First-principles data

Formula	Case	Method	Normal kinetic energy of TiO<sub>2</sub> at 8.35 fs [eV]	Normal kinetic energy of TiO<sub>2</sub> at 17.23 fs [eV]	Normal kinetic energy of TiO<sub>2</sub> at 26.5 fs [eV]	Normal kinetic energy of TiO<sub>2</sub> at 36.37 fs [eV]	Normal kinetic energy of TiO<sub>2</sub> at 50.58 fs [eV]	Normal kinetic energy of TiO<sub>2</sub> at 63.08 fs [eV]
initially bare TiN(100), then modified (N replaced by O: 5.6 per nm²)	recoil ejection of TiO2 from the surface, kick along the outward normal to the group TiO2 as a whole with ligands that it shared with its neighbours, which has 3 Ti-N and 8 O-Ti bonds to the surface and whose Ti lies 0.27 Å below the highest atom, 0.71 nm² cell at 0 K, one trajectory after a recoil of 17.42 eV	r²SCAN molecular dynamics	15.69	13.24	10.26	7.54	5.55	4.68